## BiBrMn$_2$ (P3m1)
r²SCAN results
largest on-site spin moment: 4.267 Bohr magnetons

## KNiF$_3$ (potassium trifluoronickelate) (P4/mmm)
GGA-PBEsol results
largest on-site spin moment: 1.644 Bohr magnetons
lab value: KNiF3 (perovskite, Pm-3m): ordered moment = 2.2 μB (for Ni)

## K2InNiP2 (Cmce)
GGA-PBE results
largest on-site spin moment: 0.000 Bohr magnetons

## Ni$_4$O$_8$SiTi (F$\bar{4}$3m), +1.6% uniaxial strain along [001]
HSE results
largest on-site spin moment: 1.691 Bohr magnetons

## EuO$_6$SrTi$_2$ (I$\bar{4}$2m), -1% biaxial strain in the (100) plane
GGA-PBEsol results
largest on-site spin moment: 6.429 Bohr magnetons
E$_{strain}$: 2.973 meV per atom
⟨σ$_∥$⟩ (tension positive): -3.876 GPa

## Ca4VNbO8 (Cmmm)
PBE+U results
largest on-site spin moment: 1.760 Bohr magnetons

## CdFe$_2$O$_4$ (cadmium iron oxide) (I4$_1$/amd), +2% biaxial strain in the (001) plane
GGA-PBE results
largest on-site spin moment: 3.776 Bohr magnetons

## Al$_4$Mn$_3$Si$_2$ (C2)
GGA-PBE results
largest on-site spin moment: 0.880 Bohr magnetons